DFT results

At the r²SCAN+U level, CuF [P3121] shows a calculated smallest direct gap of 1.70 eV.

According to r²SCAN, SrMoO3 [Imma, #74] has a volume of 12.6 Å^3/atom.

At the r²SCAN+rVV10 level, CeCoPN [P4/nmm, #129] shows an E_form of -1.22 eV/atom.

At the r²SCAN level, Au4ZrO4 [I-4m2, #119] shows a ρ of 11.30 g/cm³, an E_compound − E_competing phases of 251 meV per atom and an atomisation energy per atom of 4.47 eV/atom.